{"compound": "triclinic C9H13N5S2", "space_group": "P-1", "method": "r²SCAN+rVV10", "Pugh's ductility index (B/G)": 2.25, "longitudinal sound velocity [km s⁻¹]": 3.88, "v_t [km s⁻¹]": 2.05, "average acoustic velocity [km s⁻¹]": 2.29, "Debye temperature T_D [K]": 323, "glass limit of κ_lat [W m-1 K-1]": 1.0}
{"compound": "monoclinic Y4Te3S4", "space_group": "C2/m", "method": "r²SCAN+rVV10", "Pugh's ductility index (B/G)": 2.06, "longitudinal sound velocity [km s⁻¹]": 4.43, "v_t [km s⁻¹]": 2.40, "average acoustic velocity [km s⁻¹]": 2.68, "Debye temperature T_D [K]": 265, "glass limit of κ_lat [W m-1 K-1]": 0.56}
{"compound": "tetragonal intermetallic Ag8Ga", "space_group": "I4/mmm", "method": "r2SCAN", "remark": "metallic, and in good metals electrons carry most of the heat", "Pugh's ductility index (B/G)": 3.81, "longitudinal sound velocity [km s⁻¹]": 3.70, "v_t [km s⁻¹]": 1.63, "average acoustic velocity [km s⁻¹]": 1.84, "Debye temperature T_D [K]": 213, "glass limit of κ_lat [W m-1 K-1]": 0.58}
{"compound": "rhombohedral barium indium rhodium oxide Ba3InRhO6", "space_group": "R-3c", "method": "r2SCAN", "Pugh's ductility index (B/G)": 2.15, "longitudinal sound velocity [km s⁻¹]": 5.10, "v_t [km s⁻¹]": 2.73, "average acoustic velocity [km s⁻¹]": 3.05, "Debye temperature T_D [K]": 362, "glass limit of κ_lat [W m-1 K-1]": 0.94}